Calculated properties

* Mg2InAlO5 (space group Cmcm): r2SCAN meta-GGA theoretical band gap 3.69 eV
* Na2La2Ag(BO3)3 (space group Ima2): HSE06 hybrid DFT theoretical minimum direct energy gap 4.68 eV
* FeGa (space group P4/mmm): OFR2 net magnetic moment μ 0.00 μB/atom
* As10Cs3Ga13 (space group R-3): r2SCAN+rVV10 shear modulus 39 GPa, Young modulus 94 GPa
* FeZn2 (space group P4/mmm): r2SCAN meta-GGA bulk modulus K 93 GPa
* N2Pt7Ti9 (space group Pm-3m): r2SCAN meta-GGA (remark: the magnetic order is undecided) largest atomic magnetic moment 0.38 μB, magnetization 0.00 T, spin polarization ratio at the Fermi energy (absolute value) 0.00 %, energy of the lowest non-ferromagnetic order relative to the ferromagnetic state -1 meV per magnetic atom
* Cu4F5LiMg5O20S5 (space group P-1): derived from HSE06, and from the study of self-trapping (r2SCAN, with the carrier's self-interaction removed), with any spin-orbit correction theoretical separation of the self-trapped hole level from the CBM (any SOC correction included in the gap) 1.51 eV
* Re2Al (space group I4/mmm): r2SCAN meta-GGA volume 14.2 Å^3/atom
* Ge3K2Pd3 (space group P4/nmm): r2SCAN+rVV10, with faces that a learned potential relaxed and DFT didn't nanoparticle formation energy ΔEf at a size of 5 nm, using slab models relaxed only with a machine-learned interatomic potential -0.274 eV/atom
* BiK2NbO6 (space group Fm-3m): r2SCAN meta-GGA volume 13.6 Å^3/atom
* Ca2N8Si5 (space group Pmn21): HSE06 hybrid DFT volume 11.8 Å^3/atom
* TlSn2F5 (space group P3): r2SCAN meta-GGA net magnetic moment μ 0.00 μB/atom
* AgAu3Ni2Pd4 (space group P4mm): r2SCAN+rVV10 bulk modulus K 179 GPa
* BiGe15Sb31TeZn16 (space group P1): HSEsol formation energy -0.03 eV/atom
* BaSc2Se4 (space group Pnma), neutral point defect V_Se: r2SCAN meta-GGA change in total cell magnetization due to one vacancy 1.09 μB
* As4Cs2In2K2Mg (space group Pccm): G₀W₀@r2SCAN theoretical G0W0 band gap 1.79 eV